DFT results

When the reaction OH(surface) + 1/2 Br2(g) → Br(surface) + 1/2 O2(g) + 1/2 H2(g) on rearranged form of amorphous Al2O3 with OH, after replacing 5.4 OH per nm² by Br (1.11 nm² cell) is calculated with rev-vdW-DF2//r²SCAN+rVV10 (remark: not checked against measurements; a rebuilt layer, which a real surface needn't reach; one patch of a glass that a learned potential made), the average ΔE of reaction over the coverage range from zero to the present coverage is 2.06 eV. When the reaction O(surface) + 2 HCl(g) → 2 Cl(surface) + H2O(g) on initially bare In2O3(111) slab in the bixbyite structure with 3.4 O/nm² removed and 2 Cl added in place of each (1.78 nm² cell) is calculated with RPA@PBEsol//r²SCAN+rVV10 (remark: not checked against measurements; a rebuilt layer, which a real surface needn't reach), the average ΔE of reaction over the coverage range from zero to the present coverage is -2.05 eV. We ran RPBE//r²SCAN+rVV10 on the reaction H(surface) + HCl(g) → Cl(surface) + H2(g) on Cl-exchanged Si(100)-(2×1):H (one H per dimer atom) with 1.7 H per nm² converted to Cl (1.18 nm² cell) (remark: r2SCAN+rVV10 missed its lab check on metals) and found that its average ΔE of reaction over the coverage range from zero to the present coverage is -0.64 eV and its mean energy change of the reaction on going from 0.8 nm⁻² to this coverage is -0.64 eV. We ran HSE06//r²SCAN+rVV10 on the reaction 1/2 F2(g) → F(surface) on 2D MoS2 (one monolayer thick) after uptake of 1.4 F atoms per nm² (1.40 nm² cell) (remark: not checked against measurements) and found that its average ΔE of reaction over the coverage range from zero to the present coverage is -0.72 eV. We ran HSE06//r²SCAN+rVV10 on the reaction NH2(surface) + 1/2 F2(g) → F(surface) + 1/2 N2(g) + H2(g) on β-Si3N4(0001) terminated by 6.0 NH2 and 6.0 NH per nm², after substitution of 0.7 NH2 per nm² by F (1.50 nm² cell) (remark: not checked against measurements) and found that its average ΔE of reaction over the coverage range from zero to the present coverage is -2.85 eV. When the reaction Cl(g) → Cl(surface) on Ag(111) surface carrying 1.2 adsorbed chlorine atoms per nm², with no termination before adsorption (0.86 nm² cell) is calculated with rev-vdW-DF2//r²SCAN+rVV10 (remark: r2SCAN+rVV10 missed its lab check), the average ΔE of reaction over the coverage range from zero to the present coverage is -3.07 eV. When the reaction O(surface) + Br2(g) → 2 Br(surface) + 1/2 O2(g) on surface obtained from bare a-InGaZnO4 by exchanging 6.0 O per nm² for 2 Br apiece (1.16 nm² cell) is calculated with RPBE//r²SCAN+rVV10 (remark: not checked against measurements; a rebuilt layer, which a real surface needn't reach; one patch of a glass that a learned potential made), the average ΔE of reaction over the coverage range from zero to the present coverage is -0.34 eV. We ran (RPA+rSE)@PBEsol//r²SCAN+rVV10 on the reaction HBr(g) → HBr(surface, split or whole) on initially bare monoclinic ZrO2(-111), after adsorbing 1.5 HBr per nm² (1.33 nm² cell) (remark: not checked against measurements; rSE may overbind here) and found that its average ΔE of reaction over the coverage range from zero to the present coverage is -2.11 eV. We ran RPBE//r²SCAN+rVV10 on the reaction F(g) → F(surface) on initially bare TiN(100), after adsorbing 5.6 F per nm² (0.71 nm² cell) (remark: not checked against measurements) and found that its average ΔE of reaction over the coverage range from zero to the present coverage is -4.98 eV. When the reaction NH2(surface) + HF(g) → F(surface) + NH3(g) on GaN(0001), with NH2 on three in four of the top Ga atoms and NH3 on the rest, after replacing 1.0 NH2 per nm² by F (1.05 nm² cell) is calculated with HSE06//r²SCAN+rVV10 (remark: not checked against measurements; the polar slab has an unscreened field), the average ΔE of reaction over the coverage range from zero to the present coverage is -1.35 eV. When the reaction O(surface) + 2 HCl(g) → 2 Cl(surface) + H2O(g) on initially bare (110) surface of rutile TiO2 after exchanging 3.5 oxygen atoms per square nanometer for 2 chlorine atoms apiece (1.15 nm² cell) is calculated with RPBE//r²SCAN+rVV10 (remark: not checked against measurements; sensitive to the slab's thickness), the average ΔE of reaction over the coverage range from zero to the present coverage is -0.07 eV and the mean energy change of the reaction on going from 2.6 nm⁻² to this coverage is 0.50 eV. When the reaction F(g) → F(surface) on Ir(111) surface carrying 23.6 adsorbed fluorine atoms per nm², with no termination before adsorption (0.76 nm² cell) is calculated with rev-vdW-DF2//r²SCAN+rVV10 (remark: r2SCAN+rVV10 missed its lab check; a rebuilt layer, which a real surface needn't reach), the average ΔE of reaction over the coverage range from zero to the present coverage is -3.27 eV. We ran RPBE//r²SCAN+rVV10 on the reaction NH2(surface) + HCl(g) → Cl(surface) + NH3(g) on rearranged form of α-cristobalite SiO2(101) with NH2, after replacing 1.2 NH2 per nm² by Cl (1.63 nm² cell) (remark: not checked against measurements; the surface is metastable, as it has a lower form) and found that its average ΔE of reaction over the coverage range from zero to the present coverage is -0.41 eV and its mean energy change of the reaction on going from 0.6 nm⁻² to this coverage is -0.50 eV. When the reaction 1/2 Br2(g) → Br(surface) on initially bare Si0.5Ge0.5(100), with buckled dimers (p(2×2)), after adsorbing 6.5 Br per nm² (1.23 nm² cell) is calculated with HSE06//r²SCAN+rVV10 (remark: r2SCAN+rVV10 missed its lab check on metals; one random arrangement of the alloy), the average ΔE of reaction over the coverage range from zero to the present coverage is -1.99 eV and the mean energy change of the reaction on going from 4.9 nm⁻² to this coverage is -1.93 eV. We ran RPBE//r²SCAN+rVV10 on the reaction 1/2 H2(g) → H(surface) on Cu(111) surface carrying 13.7 adsorbed hydrogen atoms per nm², with no termination before adsorption (0.66 nm² cell) (remark: r2SCAN+rVV10 missed its lab check) and found that its average ΔE of reaction over the coverage range from zero to the present coverage is -0.03 eV and its mean energy change of the reaction on going from 9.1 nm⁻² to this coverage is 0.04 eV. We ran HSE06//r²SCAN+rVV10 on the reaction HBr(g) → HBr(surface, split or whole) on initially bare AlN(10-10), after adsorbing 1.1 HBr per nm² (0.93 nm² cell) (remark: not checked against measurements) and found that its average ΔE of reaction over the coverage range from zero to the present coverage is -3.28 eV. We ran rev-vdW-DF2//r²SCAN+rVV10 on the reaction O(surface) + Cl2(g) → 2 Cl(surface) + 1/2 O2(g) on restructured bare (010)-oriented beta-Ga2O3 surface after exchanging 7.3 × 10¹⁴ O atoms/cm² for 2 Cl apiece (1.37 nm² cell) (remark: not checked against measurements; a rebuilt layer, which a real surface needn't reach) and found that its average ΔE of reaction over the coverage range from zero to the present coverage is -0.68 eV. We ran RPBE//r²SCAN+rVV10 on the reaction N(g) → N(surface) on initially bare Ge(100), with buckled dimers (p(2×2)), after adsorbing 12.5 N per nm² (1.28 nm² cell) (remark: r2SCAN+rVV10 missed its lab check on metals; a rebuilt layer, which a real surface needn't reach) and found that its average ΔE of reaction over the coverage range from zero to the present coverage is -4.59 eV. When the reaction HCl(g) → HCl(surface, split or whole) on hydroxylated wurtzite ZnO(0001) carrying 5.6 μ-OH per nm², after 1.8 HCl per nm² were adsorbed (1.08 nm² cell) is calculated with (RPA+rSE)@PBEsol//r²SCAN+rVV10 (remark: not checked against measurements; a rebuilt layer, which a real surface needn't reach; the polar slab has an unscreened field), the average ΔE of reaction over the coverage range from zero to the present coverage is -2.11 eV. When the reaction 1/2 I2(g) → I(surface) on Al(110) surface carrying 6.7 adsorbed iodine atoms per nm², with no termination before adsorption (0.90 nm² cell) is calculated with r²SCAN+rVV10 (remark: this method missed its lab check), the average ΔE of reaction over the coverage range from zero to the present coverage is -1.63 eV and the mean energy change of the reaction on going from 4.4 nm⁻² to this coverage is -1.40 eV. We ran r²SCAN+rVV10 on the reaction 1/2 H2(g) → H(surface) on initially bare CoSi2(111), ending in a Si-Co-Si trilayer, after adsorbing 8.2 H per nm² (1.10 nm² cell) (remark: not checked against measurements) and found that its average ΔE of reaction over the coverage range from zero to the present coverage is -0.56 eV and its mean energy change of the reaction on going from 3.6 nm⁻² to this coverage is -0.48 eV. We ran rev-vdW-DF2//r²SCAN+rVV10 on the reaction 1/2 H2(g) → H(surface) on Rh(111) surface carrying 12.1 adsorbed hydrogen atoms per nm², with no termination before adsorption (0.75 nm² cell) (remark: r2SCAN+rVV10 missed its lab check; its electronic state is in doubt; r2SCAN+rVV10's magnetism here may be an artefact) and found that its average ΔE of reaction over the coverage range from zero to the present coverage is -0.49 eV and its mean energy change of the reaction on going from 8.0 nm⁻² to this coverage is -0.46 eV. When the reaction H(g) → H(surface) on H-covered InP(110) at a coverage of 1.4 H atoms/nm², starting from the clean surface (1.47 nm² cell) is calculated with r²SCAN+rVV10 (remark: this method missed its lab check on metals), the average ΔE of reaction over the coverage range from zero to the present coverage is -2.48 eV. We ran rev-vdW-DF2//r²SCAN+rVV10 on the reaction O(surface) + Cl2(g) → 2 Cl(surface) + 1/2 O2(g) on initially bare Y2O3(111) slab in the bixbyite structure with 3.1 O/nm² removed and 2 Cl added in place of each (1.94 nm² cell) (remark: not checked against measurements; a rebuilt layer, which a real surface needn't reach) and found that its average ΔE of reaction over the coverage range from zero to the present coverage is -2.21 eV.